DFT results

[r2SCAN] C15b YMgNi4, (100)-oriented surface, a half layer of Mg termination above 2 Ni: workfunction = 4.01 eV
[r2SCAN] Fe3CoB4 [Pm, #6], (100)-oriented surface, CoB termination above FeB: workfunction = 4.77 eV
[r2SCAN] TmNi4Cd [F-43m, #216], (110)-oriented surface, a half layer of Ni termination above TmNi2Cd: workfunction = 4.11 eV
[r2SCAN] TmPt2Si2 [I4/mmm, #139], (101)-oriented surface, Pt termination above Si: workfunction = 5.03 eV
[r2SCAN] LaNi2Sn2 [I4/mmm], (101) surface, ending in Ni over Sn: workfunction = 4.59 eV
[r2SCAN] Ba3Bi2O7 [I4/mmm, #139], (001)-oriented surface, O termination above Ba: workfunction = 2.41 eV
[r2SCAN] La4Ge3 [I-43d, #220], (100)-oriented surface, 2 La termination above 2 Ge: workfunction = 2.68 eV
[r2SCAN] BaPt2Sb2 [C2/m, #12], (110)-oriented surface, Pt termination above BaPtSb: workfunction = 3.72 eV
[r2SCAN+rVV10] Cd2SnGeAs4 [I-4], (101) surface, ending in As over Sn: workfunction = 5.08 eV
[r2SCAN] L12 Ni3Pt, (110)-oriented surface, 2 Ni termination above NiPt: workfunction = 4.34 eV
[r2SCAN] MnCo4Ge6 [I-42m, #121], (110)-oriented surface, Ge termination above Co: workfunction = 4.27 eV
[r2SCAN] Ti3B2 [P4/mbm, #127], (110)-oriented surface, a half layer of Ti termination above Ti: workfunction = 3.20 eV